First-principles data

* wurtzite GaN [P6$_3$mc, No. 186], Ga-site Fe complexed with Ga-site Li, charge -1, spin 3, about Cs symmetry, nucleus: Ga with 4 N at 1.93 to 1.95 Å, 3.19 Å from the atom with the most spin, mean of 2 alike: hybrid DFT (HSE06) (remark: a state with opposed spins is lower; not HSE06's ground state; the isotropic part lacks core polarization) Fermi contact term for ⁶⁹Ga -11.1 MHz, dipolar hyperfine coupling T(⁶⁹Ga) (A∥ = A$_{iso}$ + 2T) 0.65 MHz